Computed values

With r2SCAN+rVV10, we obtain for the band of the bend of OH bonded to Si (mixed with the Si-O stretch of OH bonded to Si; the lower in wavenumber of 2 such; one mode per cell) at the reacting site before the step O-H* + HfBr4 → O-HfBr3* + HBr on α-cristobalite SiO2(101) with 4.9 single silanols per nm² (1.6 nm² cell) (remark: such values missed their lab check in r2SCAN+rVV10) a harmonic wavenumber of 903 cm^-1 and a harmonic band position after H → D exchange of 660 cm^-1. With rev-vdW-DF2, we obtain for the band of the skeletal bend at Mo bonded to Cl and three O (mixed with the skeletal bend at Ge bonded to three Ge and O; the lower in wavenumber of 2 such; one mode per cell) at the reacting site after the step O-H* + MoO2Cl2 → O-MoO2Cl* + HCl on OH/H-terminated Ge(100)-(2×1) (one of each per dimer, all OH on the same side of the dimer row) (1.3 nm² cell) (remark: the product may have lower forms) a harmonic wavenumber of 297 cm^-1. Calculations on the Si_Al-H_i complex in α-alumina (charge -1, C3 symmetry, local vibrational mode: the 2nd highest of 2, a bend or wag of H across its bonds to Si and Al, 2-fold degenerate) with RPBE at r2SCAN's lattice yield a harmonic wavenumber of 1283 cm^-1. With r2SCAN+rVV10, we obtain for the band of the symmetric Si-H stretch of SiH3 bonded to Ge (one mode per cell) at the reacting site after the step SiH3Cl(g) → SiH3* + Cl* (at the two atoms of one dimer (bare Ge and bare Ge)) on Si(001)-(2×1) slab with the remaining surface sites passivated by hydrogen (2.4 nm² cell) (remark: the product may have lower forms) a harmonic wavenumber of 2203 cm^-1, an anharmonic vibrational frequency in the Morse approximation of 2125 cm^-1 and a harmonic band position after H → D exchange of 1567 cm^-1. With ωB97X-D3(BJ), we obtain for gaseous RhF(OH)⁻ (triplet, anion of: fluoro(hydroxo)rhodium) a harmonic vibrational wavenumber (mode 1 of 6, in increasing order) of 116 cm^-1, a harmonic vibrational wavenumber (mode 2 of 6, in increasing order) of 128 cm^-1, a harmonic vibrational wavenumber (mode 3 of 6, in increasing order) of 449 cm^-1, a harmonic vibrational wavenumber (mode 4 of 6, in increasing order) of 545 cm^-1, a harmonic vibrational wavenumber (mode 5 of 6, in increasing order) of 562 cm^-1 and a harmonic vibrational wavenumber (mode 6 of 6, in increasing order) of 3888 cm^-1. Calculations on Ge on Ga's site next to interstitial H in wurtzite GaN [P63mc] (charge 0, Cs symmetry, local vibrational mode: the 2nd highest of 3) with RPBE at r2SCAN's lattice yield a harmonic wavenumber of 1357 cm^-1. Calculations on interstitial C next to interstitial O in 4H-SiC [P63mc] (4H polytype, charge +2, Cs symmetry, local vibrational mode: the 4th highest of 6 found about its light atoms, mostly of atoms other than the defect's C and O, in a phonon gap) with r²SCAN (remark: its lab check passed, but had no case like this; further local modes may be missing) yield a harmonic wavenumber of 710 cm^-1 and a harmonic frequency with one ¹²C atom 1.39 Å from the defect's C replaced by ¹³C of 697 cm^-1. With r2SCAN+rVV10, we obtain for the band of the up-and-down vibration of H bonded to three Ru (one mode per cell) at the reacting site after the step N2H4 → NHNH2* + H* (N2H4 dissociates at a bond to H) on bare Ru(0001) (1.0 nm² cell) (remark: such values missed their lab check in r2SCAN+rVV10; the product may have lower forms) a harmonic wavenumber of 1124 cm^-1 and a harmonic band position after H → D exchange of 795 cm^-1. Calculations on the C_O-C_O complex in cubic indium oxide (charge +4, C1 symmetry, local vibrational mode: the 3rd highest of 6 found about its light atoms) with r²SCAN (remark: its lab check passed, but had no case like this; further local modes may be missing) yield a harmonic wavenumber of 981 cm^-1 and a harmonic frequency with both ¹²C atoms of the defect replaced by ¹³C of 968 cm^-1. With PBEsol at r2SCAN's lattice, we obtain for Si_Y in cubic yttrium oxide [Ia-3, #206] (charge -1, C1 symmetry, local vibrational mode: the 3rd highest of 3) (remark: its lab check passed, but had no case like this) a harmonic wavenumber of 671 cm^-1. Calculations on the Ta_Hf-N_i complex in monoclinic hafnium oxide [P21/c, #14] (charge 0, at a 3-fold site of O, C1 symmetry, local vibrational mode: the only one, mainly a stretch of O-N) with HSE06 at r2SCAN's lattice (remark: its lab check passed, but had no case like this) yield a harmonic wavenumber of 981 cm^-1. Calculations on gaseous SnOI2 (name: diiodooxotin) with ωB97X-D3(BJ) yield a harmonic vibrational wavenumber (mode 1 of 6, in increasing order) of 61 cm^-1, a harmonic vibrational wavenumber (mode 2 of 6, in increasing order) of 120 cm^-1, a harmonic vibrational wavenumber (mode 3 of 6, in increasing order) of 139 cm^-1, a harmonic vibrational wavenumber (mode 4 of 6, in increasing order) of 216 cm^-1, a harmonic vibrational wavenumber (mode 5 of 6, in increasing order) of 247 cm^-1 and a harmonic vibrational wavenumber (mode 6 of 6, in increasing order) of 864 cm^-1. With r²SCAN, we obtain for the Si_Ga-O_i complex in IGZO [P2/m, #10] (Ga and Zn ordered in rows, charge -1, C1 symmetry, local vibrational mode: the highest of 4) (remark: its lab check passed, but had no case like this) a harmonic wavenumber of 921 cm^-1, a harmonic LVM frequency ω with ³⁰Si instead of ²⁸Si as the defect Si atom of 918 cm^-1, a harmonic vibrational frequency with ¹⁸O substituted for ¹⁶O at the defect O atom of 882 cm^-1 and a harmonic wavenumber after ¹⁶O → ¹⁸O isotopic substitution of one oxygen atom 1.66 Å from the defect's silicon of 916 cm^-1. With ωB97X-D3(BJ), we obtain for gaseous RhH3⁻ (doublet, anion of: rhodium trihydride) a harmonic vibrational wavenumber (mode 1 of 6, in increasing order) of 296 cm^-1, a harmonic vibrational wavenumber (mode 2 of 6, in increasing order) of 666 cm^-1, a harmonic vibrational wavenumber (mode 3 of 6, in increasing order) of 687 cm^-1, a harmonic vibrational wavenumber (mode 4 of 6, in increasing order) of 1356 cm^-1, a harmonic vibrational wavenumber (mode 5 of 6, in increasing order) of 1704 cm^-1 and a harmonic vibrational wavenumber (mode 6 of 6, in increasing order) of 2147 cm^-1. Calculations on the C_Si-C_Si complex in beta-silicon nitride (charge +1, Cs symmetry, local vibrational mode: the 2nd highest of 5) with HSE06 at r2SCAN's lattice yield a harmonic wavenumber of 1230 cm^-1. With GGA-PBEsol, we obtain for the band of the skeletal bend at CH bonded to two C (mixed with the skeletal bend at CH bonded to two C and Cu; the 4th highest in wavenumber of 5 such; one mode per cell) at the reacting site after the step aniline → NHPh* + H* (aniline dissociates at a bond to H) on clean Cu(111) (0.9 nm² cell) (remark: such values missed their lab check in r2SCAN+rVV10; the product may have lower forms) a harmonic wavenumber of 599 cm^-1.